Simulation summary

formula & symmetry & system & functional & remark & result \\
\hline
As2 Ga3 In1 Sb2 & P3m1, No. 156 & uniaxially strained by +1.2% along [1-100] & r²SCAN & - & mean transverse normal strain -0.286 % \\
Fe3Co3Pt2 & Pmm2 & - & PBEsol & - & formation energy per atom 0.00 eV atom⁻¹ \\
Cd3 S2 Te1 & Cm, No. 8 & (001) plane strained biaxially by +4.5% & PBEsol & - & hole eff. mass (directional harmonic avg.) 0.464 m₀; mean in-plane stress σ∥ (positive = tensile) 3.610 GPa \\
Ag2 Al1 B1 O4 & I-4, No. 82 & - & r²SCAN & - & electron effective mass m* 0.40 m₀ \\
Ba2TiSnO6 & P4/mmm & +1.8% shear strain between [001] and [110] & r²SCAN & - & total energy per atom referenced to zero strain 1.580 meV atom⁻¹; shear stress τ 2.080 GPa \\
Mn1 Ni5 Rh1 Ta1 & Pmmm, No. 47 & uniaxially strained by -1.6% along [010] & r2SCAN+SOC & - & D(E) averaged from about 0.2 eV below to about 0.2 eV above EF 0.648 states/eV per atom; maximum local spin moment 3.802 Bohr magnetons; magnitude of the largest atomic orbital magnetic moment 0.019 Bohr magnetons \\
LaY3Hf4O14 & R-3m & - & vdW-DF2 & doubtful & hole eff. mass (directional harmonic avg.) 0.866 m₀ \\
C18H4Cl4As4S4 & P-1 & -3% uniaxial strain along [001] & rVV10 & doubtful & hole eff. mass (directional harmonic avg.) 2.461 m₀ \\
Hf2 Nb1 S8 Zr1 & P3m1, No. 156 & under 2 GPa & r2SCAN+D3(BJ) & - & lattice constant a 3.545 angstrom; unit-cell parameter c 22.66 angstrom; crystal density 5.370 g/cc; ⟨dNN⟩ 2.515 angstrom; min. Zr–1NN distance 2.531 angstrom; maximum distance from Zr to its first-shell neighbors 2.532 angstrom \\
Mg1 Pd1 Y1 & Pnma, No. 62 & - & r²SCAN & - & formation energy per atom -0.71 eV atom⁻¹ \\
C2 F6 Te1 & P2_1/m, No. 11 & - & r2SCAN+D3(BJ) & - & calculated minimum vertical band gap 2.704 eV \\
ScNbF8 & Amm2 & - & WC & - & calculated minimum vertical band gap 4.215 eV \\